Simulation summary

formula, symmetry, functional, result
Mo2HoSbO9, C2/c, r2SCAN, density of states effective mass for electrons 3.3 m0; CB effective density of states at 300 K 1.5e+20 cm^-3; energy separation to the next conduction band 0.03 eV; hole effective mass 13 m0; density of states effective mass of holes 8.8 m0; valence band effective density of states N_v at 300 K 6.5e+20 cm^-3
La6RhCl11, C2/m, r²SCAN+rVV10, density of states effective mass for electrons 9.6 m0; CB effective density of states at 300 K 7.5e+20 cm^-3; energy separation to the next conduction band 0.09 eV; hole effective mass 5.0 m0; density of states effective mass of holes 5.7 m0; valence band effective density of states N_v at 300 K 3.4e+20 cm^-3
Rb2NaPu3O12, R-3m, r2SCAN, density of states effective mass for electrons 3.4 m0; CB effective density of states at 300 K 1.6e+20 cm^-3; energy separation to the next conduction band of the same spin 0.21 eV; E_CBM(opposite spin) − E_CBM 0.03 eV; hole effective mass 9.5 m0; density of states effective mass of holes 7.8 m0
CsPbBiCl6, P312, r²SCAN+rVV10, density of states effective mass for electrons 0.92 m0; CB effective density of states at 300 K 2.2e+19 cm^-3; energy separation to the next conduction band 0.57 eV; hole effective mass 19 m0; density of states effective mass of holes 18 m0; valence band effective density of states N_v at 300 K 1.9e+21 cm^-3
CdRb2O2, Pbcn, r2SCAN, density of states effective mass for electrons 0.39 m0; CB effective density of states at 300 K 6e+18 cm^-3; energy separation to the next conduction band 1.21 eV; hole effective mass 7.9 m0; density of states effective mass of holes 12 m0; valence band effective density of states N_v at 300 K 1e+21 cm^-3
CsK2Fe3P4O14Cl, P-1, r²SCAN+U, density of states effective mass for electrons 22 m0; CB effective density of states at 300 K 2.5e+21 cm^-3; energy separation to the next conduction band of the same spin 0.04 eV; density of states effective mass of holes 17 m0; valence band effective density of states N_v at 300 K 1.8e+21 cm^-3; E(VB) − E(VB−1) in the spin channel of the valence-band maximum 0.09 eV
ThSe2O7, P2_1/c, r2SCAN, density of states effective mass for electrons 7.4 m0; CB effective density of states at 300 K 5.1e+20 cm^-3; energy separation to the next conduction band 0.00 eV; hole effective mass 12 m0; density of states effective mass of holes 12 m0; valence band effective density of states N_v at 300 K 1.1e+21 cm^-3
GaIn3Na4O8, R-3m, r2SCAN, density of states effective mass for electrons 0.31 m0; CB effective density of states at 300 K 4.3e+18 cm^-3; energy separation to the next conduction band 3.68 eV; hole effective mass 3.7 m0; density of states effective mass of holes 11 m0; valence band effective density of states N_v at 300 K 9.2e+20 cm^-3
CaEu2(BO3)2, C2/m, r2SCAN, density of states effective mass for electrons 0.48 m0; CB effective density of states at 300 K 8.2e+18 cm^-3; energy separation to the next conduction band of the same spin 1.19 eV; E_CBM(opposite spin) − E_CBM 0.45 eV; hole effective mass 15 m0; density of states effective mass of holes 14 m0
SnInO2F, P4mm, r²SCAN+rVV10, density of states effective mass for electrons 0.42 m0; CB effective density of states at 300 K 6.8e+18 cm^-3; energy separation to the next conduction band 2.56 eV; hole effective mass 1.8 m0; density of states effective mass of holes 3.5 m0; valence band effective density of states N_v at 300 K 1.7e+20 cm^-3
SrCuGaF6, C2, r2SCAN, density of states effective mass for electrons 0.64 m0; CB effective density of states at 300 K 1.3e+19 cm^-3; energy separation to the next conduction band 3.59 eV; hole effective mass 25 m0; density of states effective mass of holes 22 m0; valence band effective density of states N_v at 300 K 2.6e+21 cm^-3
Ti4ZrSr5O15, Cmmm, r2SCAN, density of states effective mass for electrons 2.4 m0; CB effective density of states at 300 K 9.3e+19 cm^-3; energy separation to the next conduction band 0.00 eV; hole effective mass 2.3 m0; density of states effective mass of holes 3.9 m0; valence band effective density of states N_v at 300 K 1.9e+20 cm^-3
CoFeP2O8, P1, r²SCAN+U, density of states effective mass for electrons 5.6 m0; CB effective density of states at 300 K 3.4e+20 cm^-3; energy separation to the next conduction band of the same spin 0.55 eV; E_CBM(opposite spin) − E_CBM 0.16 eV; hole effective mass 3.9 m0; density of states effective mass of holes 4.8 m0
Cs2Ag2PuSe4, C2/m, r²SCAN+rVV10, density of states effective mass for electrons 8.4 m0; CB effective density of states at 300 K 6.1e+20 cm^-3; energy separation to the next conduction band of the same spin 0.08 eV; hole effective mass 1.2 m0; density of states effective mass of holes 2.3 m0; valence band effective density of states N_v at 300 K 8.6e+19 cm^-3
Sr6Cr2RuO12, P-1, r²SCAN+U, density of states effective mass for electrons 7.9 m0; CB effective density of states at 300 K 5.6e+20 cm^-3; energy separation to the next conduction band of the same spin 0.76 eV; E_CBM(opposite spin) − E_CBM 2.06 eV; hole effective mass 3.4 m0; density of states effective mass of holes 2.1 m0
Cs5P5Se12, P-4, r²SCAN+rVV10, density of states effective mass for electrons 0.79 m0; CB effective density of states at 300 K 1.8e+19 cm^-3; energy separation to the next conduction band 0.01 eV; hole effective mass 1.5 m0; density of states effective mass of holes 1.6 m0; valence band effective density of states N_v at 300 K 5.1e+19 cm^-3